| crystal | space group | system | theory | remark | result |
|---|---|---|---|---|---|
| MgY₂ | #139 | +1.5% biaxial strain in the (100) plane | DFT-HSE06 | - | density of states within about 0.2 eV of the Fermi level 0.831 states/eV per atom; mean Fermi velocity 2.946 10⁵ m/s; energy relative to the unstrained cell 3.087 meV/atom; mean in-plane stress, positive in tension 1.078 GPa |
| B₃Ru₂ | #194 | +2% biaxial strain in the (11-20) plane | DFT-r2SCAN | - | density of states within about 0.2 eV of the Fermi level 0.207 states/eV per atom; energy relative to the unstrained cell 15.81 meV/atom; mean in-plane stress, positive in tension 13.34 GPa |
| Pb4Rh2Au2CN | I4/mmm | - | DFT-r2SCAN | doubtful | density of states within about 0.2 eV of the Fermi level 0.356 states/eV per atom |
| Ag₂PSbSr₂ | #187 | +3% biaxial strain in the (10-10) plane | BEEF-vdW | - | density of states within about 0.2 eV of the Fermi level 0.041 states/eV per atom |
| AlAu₃Ge₄Sr₂ | #115 | +1.6% uniaxial strain along [001], other dimensions held | WC | - | density of states within about 0.2 eV of the Fermi level 0.315 states/eV per atom |
| Nb₆TaZr | #38 | +1.2% shear strain between [001] and [010] | DFT-PBEsol | - | density of states within about 0.2 eV of the Fermi level 1.561 states/eV per atom; energy relative to the unstrained cell 0.080 meV/atom; shear stress 0.154 GPa |
| L12 Cu3Ag | Pm-3m | - | DFT-r2SCAN | - | density of states within about 0.2 eV of the Fermi level 0.325 states/eV per atom; mean Fermi velocity 9.392 10⁵ m/s |
| BaPbAs | P21/m | - | DFT (LDA) | - | density of states within about 0.2 eV of the Fermi level 0.659 states/eV per atom |
| Co2C | Pnnm | - | DFT (LDA) | - | density of states within about 0.2 eV of the Fermi level 0.924 states/eV per atom |
| GeNi₂Si₃W₂ | #99 | - | optB88-vdW | - | density of states within about 0.2 eV of the Fermi level 0.754 states/eV per atom |
| CuSe₂Sr | #63 | on the lattice of SrCuS2 | DFT-r2SCAN | - | density of states within about 0.2 eV of the Fermi level 0.128 states/eV per atom |
| NbW2Ge2Si4 | Fmm2 | - | DFT-HSE06 | - | density of states within about 0.2 eV of the Fermi level 0.239 states/eV per atom |
| CoCuFeNi | #25 | -1.5% biaxial strain in the (001) plane | DFT-r2SCAN | - | density of states within about 0.2 eV of the Fermi level 0.615 states/eV per atom; spin polarisation near the Fermi level -51.78 %; largest spin moment on one atom 2.849 μB |
| As₂B₂GaSb | #44 | +1% biaxial strain in the (100) plane | mTASK | - | density of states within about 0.2 eV of the Fermi level 0.062 states/eV per atom |
| Pt6NiBi | P4/mmm | - | DFT-r2SCAN | doubtful: the run may have ended in a false, metastable or unconverged electronic or spin state | density of states within about 0.2 eV of the Fermi level 1.071 states/eV per atom; spin polarisation near the Fermi level -47.04 %; largest spin moment on one atom 1.173 μB |
| GaHf₄N₂Ni | #187 | - | BEEF-vdW | - | density of states within about 0.2 eV of the Fermi level 0.622 states/eV per atom |
| Mo₃NiV₄ | #123 | - | TPSS | - | density of states within about 0.2 eV of the Fermi level 0.995 states/eV per atom; spin polarisation near the Fermi level 13.05 %; largest spin moment on one atom 0.382 μB |
| quaternary Heusler CrFeCoGe | F-43m | +1.6% biaxial strain in the (001) plane | SCAN+rVV10 | doubtful: the cells may be in different spin or electronic states, so their differences needn't come from the stated change | density of states within about 0.2 eV of the Fermi level 0.446 states/eV per atom; mean Fermi velocity 2.067 10⁵ m/s; spin polarisation near the Fermi level 99.34 %; largest spin moment on one atom 2.301 μB |
| GeHf₅Sn₂Zr | #38 | +1.2% uniaxial strain along [010] | DFT-PBEsol | - | density of states within about 0.2 eV of the Fermi level 0.352 states/eV per atom; energy relative to the unstrained cell 1.484 meV/atom; uniaxial stress, positive in tension 1.979 GPa |
| Co₃Ge₂ | #166 | - | DFT-r2SCAN | - | density of states within about 0.2 eV of the Fermi level 0.656 states/eV per atom; spin polarisation near the Fermi level -56.68 %; largest spin moment on one atom 0.616 μB |
| Al₄Fe₅In | #123 | - | DFT (LDA) | - | density of states within about 0.2 eV of the Fermi level 1.185 states/eV per atom; spin polarisation near the Fermi level -60.93 %; largest spin moment on one atom 1.836 μB |
| CoNi₂Si₆ | #139 | - | DFT-PBEsol | - | density of states within about 0.2 eV of the Fermi level 0.156 states/eV per atom |
| VCo2 | Immm | - | DFT-PBEsol | - | density of states within about 0.2 eV of the Fermi level 1.405 states/eV per atom; mean Fermi velocity 2.420 10⁵ m/s; spin polarisation near the Fermi level -36.42 %; shear modulus (Hill average) 94.78 GPa; Young's modulus (Hill average) 251.3 GPa; largest spin moment on one atom 0.808 μB |
| AuFe₂Y₃ | #123 | - | DFT-HSE06 | - | density of states within about 0.2 eV of the Fermi level 0.510 states/eV per atom; spin polarisation near the Fermi level 1.31 %; largest spin moment on one atom 3.529 μB |
| C11b AlCr₂ | - | +2% uniaxial strain along [100] | HSE12 | - | density of states within about 0.2 eV of the Fermi level 0.399 states/eV per atom; mean Fermi velocity 5.526 10⁵ m/s |
| RuCu3Al4 | Cmmm | - | vdW-DF2 | - | density of states within about 0.2 eV of the Fermi level 0.336 states/eV per atom |
| Co₃Ni | #221 | at 8 GPa | DFT-r2SCAN | - | density of states within about 0.2 eV of the Fermi level 0.776 states/eV per atom; mean Fermi velocity 3.621 10⁵ m/s; spin polarisation near the Fermi level -69.84 %; largest spin moment on one atom 1.878 μB |
| Pb₂SnTe₄Zn | #123 | - | DFT-r2SCAN | - | density of states within about 0.2 eV of the Fermi level 0.146 states/eV per atom |
| Au₄Se₅Te | #87 | - | BEEF-vdW | - | density of states within about 0.2 eV of the Fermi level 0.453 states/eV per atom |
| Al2GaP2As | I4mm | +1% biaxial strain in the (110) plane | DFT-r2SCAN | - | density of states within about 0.2 eV of the Fermi level 0.393 states/eV per atom; energy relative to the unstrained cell 1.947 meV/atom; mean in-plane stress, positive in tension 1.865 GPa |
| SiW | #198 | - | DFT-PBEsol | - | density of states within about 0.2 eV of the Fermi level 0.579 states/eV per atom |
| Co₅Nb₃Ti₂ | #123 | on the lattice of Ti2Nb3Ru5 | DFT-r2SCAN | - | density of states within about 0.2 eV of the Fermi level 0.611 states/eV per atom; spin polarisation near the Fermi level 62.71 %; shear modulus (Hill average) 66.59 GPa; Young's modulus (Hill average) 170.3 GPa; elastic constant C11 217.4 GPa; elastic constant C12 74.71 GPa |